First-principles data

According to r2SCAN, Al3Co2Mn (No. 123) (remark: doubtful) has an electronic DOS in a window of about ±0.2 eV centered on the Fermi energy of 0.392 states/eV per atom, a degree of spin polarisation around E_F of -27.47 %, a G_VRH of 102.5 GPa, a modulus of elasticity (Hill average) of 241.4 GPa, an elastic modulus C11 of 204.9 GPa and an elastic modulus C12 of 82.07 GPa.
According to HSE06, La2SH4 (No. 166) (remark: doubtful: it includes the strain energy of another functional's geometry) has an E_form of -1.18 eV/atom.
At the HSE06 level, AlAgBa (No. 129) shows a calculated band gap E_g of 0.00 eV.
At the PBEsol+D3(BJ) level, Cd2Ba (No. 227) (cell parameters taken from BaIn2) shows an electronic DOS in a window of about ±0.2 eV centered on the Fermi energy of 0.962 states/eV per atom.
According to PBEsol, Cs2Y2CaMgSe6 (Amm2) has an E_form of -1.61 eV/atom.
At the PBEsol level, Ba2SeF2 (No. 139) shows a lowest zone-center optical phonon frequency (negative if imaginary) of 74.81 1/cm, an average ε_∞ of 4.199, an average κ_L at 300 K of 3.531 W m-1 K-1, a phonon thermal conductivity κ_ph in the plane normal to c at 300 K of 4.160 W m-1 K-1, a c-axis lattice thermal conductivity at 300 K of 2.273 W m-1 K-1 and a mean κ_lat of the monoisotopic crystal at T = 300 K of 3.564 W m-1 K-1.
At the rev-vdW-DF2 level, silver metaborate (No. 122) shows a volume per atom of 9.3 Å3/atom.
At the MS-PBEl level, CdZnSSe (No. 8) (at 1 GPa) shows a volume per atom of 24.1 Å3/atom.
At the HSE06 level, NaAg2ScCl6 (R-3) (+1% uniaxial strain along [1-100]) (remark: doubtful: the cell may not be fully relaxed) shows a calculated band gap E_g of 4.65 eV.
At the PBEsol level, LiY2Si2 (No. 127) (cell parameters taken from Y2IrSi2) shows an e-ph resistivity at 300 K (I ∥ ab) of 24.86 μΩ cm, a phonon-limited resistivity along the c axis at 300 K of 54.57 μΩ cm, an electron-phonon coupling strength λ of 0.302 and an electronic mean free path ℓ at 300 K of 6.719 nm.
At the HSE06 level, Pb4ZnS4Se (R3m) (remark: without LO-TO splitting) shows a maximum zone-center phonon frequency (no LO-TO splitting) of 248 1/cm.
At the r2SCAN level, scandium tantalate (No. 36) (remark: doubtful) shows a m_h* (harmonic average over directions) of 1.995 m0.